Calculated properties

[r²SCAN on HSE06 geometries] 4H-silicon carbide in P6₃mc, hexagonal, magnesium dopant on a silicon site paired with a nitrogen dopant on a carbon site, 4H polytype, charge 0, spin 1/2, on the hexagonal site of C and the quasi-cubic site of Si, about C1 symmetry, nucleus: C with 4 Si at 1.88 to 1.90 Å, 2.88 Å from the atom with the most spin, the lower in isotropic coupling's size of 2 such (remark: in a test radical the isotropic part was over 25% off the all-electron value): isotropic ¹³C hyperfine coupling a = 15.1 MHz, axial ¹³C hyperfine coupling b (A∥ = a + 2b) = 6.71 MHz
[HSE06] cubic diamond (carbon), yttrium at a substitutional site, charge 0, spin 1/2, about Cs symmetry, nucleus: C with 3 C at 1.46 to 1.50 Å and 1 Y at 1.94 Å, with the most spin, mean of 2 alike: isotropic ¹³C hyperfine coupling a = 51.4 MHz, axial ¹³C hyperfine coupling b (A∥ = a + 2b) = 41.4 MHz, net spin on the atom (in its Voronoi cell) = 0.319 electrons, net s spin on the atom (in its PAW sphere) = 0.014 electrons, net p spin on the atom (in its PAW sphere) = 0.221 electrons